DFT results

With PBE, we obtain for O6SnSr2Ti (P4/mmm) a mean atomic volume of 13.2 Å^3/atom.
Calculations on ordered CdSe0.5Te0.5(100) surface (Pmn2_1) (d_slab = 8.9 Å) with PBEsol yield an IP of 5.60 eV.
Calculations on rhodium(001) surface (d_slab = 7.7 Å) with MEAM (force field) yield a γ_surf of 2.91 J/m^2.
Calculations on a neutral Pt vacancy in PtCu4 (R-3m) (35-atom cell) with LDA yield a DOS near E_F (about ±0.4 eV) of 0.354 states/eV per atom.
Calculations on RhNi4 (Immm) with PBEsol yield a mean atomic volume of 11.1 Å^3/atom.
With LDA, we obtain for RuPd2NiGe2 (P-4m2) a DOS near E_F (about ±0.2 eV) of 0.753 states/eV per atom.
With PBE+D3, we obtain for GaInO3 (R32) (remark: doubtful: it includes the strain energy of another functional's geometry) a formation enthalpy of -1.64 eV per atom.
Calculations on CPZr3 (R3c) with rSCAN yield a theoretical band-gap energy of 0.00 eV.
As measured, NbC (Fm-3m) has a work function of 4.02 eV (298 K). With PBEsol, we obtain for rock-salt niobium carbide(110) surface (Fm-3m) (d_slab = 7.9 Å) a work function Φ of 3.85 eV.
With LDA, we obtain for a P dopant on an O site (PO) (1-fold site) in CO4Si (I4_1md) (1/16 substitution) a total magnetization of the cell of 1 Bohr magnetons and a largest atomic spin magnetic moment of 0.428 Bohr magnetons.
With r2SCAN, we obtain for ZrCuSiAs (P4/nmm) a formation enthalpy of -0.68 eV per atom.
With PBEsol, we obtain for a 2D slab of InSbSe2Te a cell length a of 4.077 Å and a vertical height h between the lowest and highest atoms of 6.806 Å.
With PBE, we obtain for thortveitite (Sc2Si2O7) (C2/m) (remark: doubtful: it includes the strain energy of another functional's geometry) a formation enthalpy of -3.11 eV per atom.
Calculations on a S dopant on a C site (SC) (next to 6 Zr) in C4NbZr3 (R-3m) (1/16 substitution) with r2SCAN yield a cell length a of 3.314 Å, a c-axis length of 32.45 Å, an average distance from the dopant site to its 6 nearest neighbors of 2.494 Å and a change in average atomic volume of 2.258 %.
With MACE-MPA-0 (machine-learned potential), we obtain for the (0001) surface of LiHg3 (P63/mmc) (9.6 Å film) a γ_surf of 0.33 J/m^2.
Calculations on AlNTi2 MAX phase with PBEsol yield a DOS near E_F (about ±0.4 eV) of 0.443 states/eV per atom.
With PBE, we obtain for ordered In1.5Ga0.5NAs (Cmm2) a mean atomic volume of 20.7 Å^3/atom.
With PBE, we obtain for AgPb(110) surface (Pm-3m) (d_slab = 7.8 Å) a γ_surf of 0.40 J/m^2.
With PBEsol, we obtain for Ga substituting for Ge in GeSi14C (P3m1) (1 in 4) a cell length a of 3.744 Å, a c-axis length of 24.97 Å, an average distance from the dopant site to its 4 nearest neighbors of 2.344 Å and a change in average atomic volume of -0.065 %.
Calculations on a neutral Nb interstitial in NbPt2Si3 (Pmc21) (24-atom cell, from the pure elements) with PBEsol (remark: doubtful: it includes the strain energy of another functional's geometry) yield a defect formation energy of 2.95 eV.
Calculations on ordered ZnS0.5Se0.5(11-20) surface (R3m) (d_slab = 3.9 Å) with HSE06@PBE yield an IP of 6.68 eV.
With LDA, we obtain for β-zirconium monosilicide(010) surface (d_slab = 19.8 Å) a work function Φ of 3.15 eV.
Calculations on GeSb2Te4 (R3m) with r2SCAN yield a theoretical band-gap energy of 0.17 eV.
With PBEsol, we obtain for AlMgO4Sc(11-20) surface (R3m) (d_slab = 6.5 Å) an IP of 5.85 eV.
Calculations on ordered Hf0.5Ti0.5Si2 (P2/c) with PET-OMAD-S (machine-learned potential) (remark: without LO-TO splitting) yield a top zone-centre optical mode of 395 cm^-1.
Calculations on MoNiP (P-62m) with r2SCAN yield a DOS near E_F (about ±0.4 eV) of 0.641 states/eV per atom.
Calculations on SnSiO4 (C2) with PBE yield a mean separation ⟨d⟩ between silicon and its 4 closest neighbors of 1.633 Å.
Calculations on a Sb dopant on a Ge site (SbGe) in AgF6GeK (F-43m) (1/4 substitution) with PBEsol (remark: doubtful: it includes the strain energy of another functional's geometry) yield an energy of substitution of 1.51 eV.
With r2SCAN, we obtain for CGeSi3(010) surface (Cm) (d_slab = 5.3 Å) (remark: doubtful: it includes the strain energy of another functional's geometry) a γ_surf of 1.44 J/m^2.
With SevenNet-0 (machine-learned potential), we obtain for Ge3LaNb (P6_3/mmc) a formation enthalpy of -0.67 eV per atom.
Calculations on Pb substituting for In (site 5 of 5) in In5GaAs6 (Pm) (1 in 10) with PBE yield a cell length a of 7.537 Å, a lattice constant b of 4.347 Å, a c-axis length of 10.63 Å, an average distance from the dopant site to its 4 nearest neighbors of 2.774 Å and a change in average atomic volume of 1.914 %.
Calculations on ordered PbTe0.75Se0.25 (Pm-3m) with LDA yield a mean atomic volume of 30.9 Å^3/atom.